HCl on Cl/Mo(321) at an Cl precoverage of 7.2 atoms/nm², lateral cell area: 1.11 nm² / r2SCAN+rVV10//rev-vdW-DF2 (remark: the same calculation in rev-vdW-DF2 missed its lab check on clean surfaces) / adsorption energy E_ads (negative = bound) -0.27 eV
SiI3N(CH3)2 adsorbate on a Si/Ti-terminated (131) slab of C54-type TiSi2 (bulk axes a < b < c) / RPBE//rev-vdW-DF2 (remark: the same calculation in rev-vdW-DF2 missed its lab check; an adsorbed state has a lower form, perhaps behind a barrier; some starts fell apart, so it may be short-lived) / adsorption energy E_ads (negative = bound) -0.38 eV / ΔE_f (references: CH4(g), NH3(g), SiH4(g), HI(g), H2(g)) -0.16 eV
SiHMe3 adsorbed on Si(111), with one Cl on each top Si atom, molecularly adsorbed at 0.87 per nm² / ωB97M-V//r2SCAN+rVV10 (remark: not checked against measurements) / adsorption energy (negative if bound) -0.33 eV
O3 adsorbate on Rh(211) precovered with acetylacetonate (acac) at an areal density of 1.7 nm⁻², 1.78 nm² cell, acac: acetylacetonate / r2SCAN+rVV10//rev-vdW-DF2 (remark: the same calculation in rev-vdW-DF2 missed its lab check on clean surfaces; the energy of spin polarization is rev-vdW-DF2's; an adsorbed state may be short-lived; only a state on top of the layer, and a chemisorbed one may have been missed; it may split as it lands; the slab's lower magnetic state isn't used) / adsorption energy E_ads (negative = bound) -0.58 eV